Computed values

* m-ZrO₂, Mo(Zr), charge +1, spin 1/2, about C1 symmetry, nucleus: Mo with 7 O at 1.88 to 2.31 Å, part of the defect and with the most spin: DD-PBE0 on HSE06 geometries atomic spin population (Voronoi partitioning) 0.815 electrons
* wurtzite AlN (space group P63mc), C on N's site next to Mg on Al's site, charge -1, spin 1/2, about C3v symmetry, nucleus: C with 3 Al at 1.91 Å and 1 Mg at 2.16 Å, part of the defect and with the most spin: r2SCAN on HSE06 geometries atomic spin population (Voronoi partitioning) 0.670 electrons